DFT results

Formula & System & Functional & Remark & E$_{seg}$ relative to an interstitial site in bulk Mo (negative if bound) [eV] \\
\hline
N at the Σ11 (332)[1-10] symmetric tilt grain boundary in bcc Mo & most stable interstitial site, one solute atom per 0.93 nm² & r2SCAN & this method missed its lab check & -2.26 \\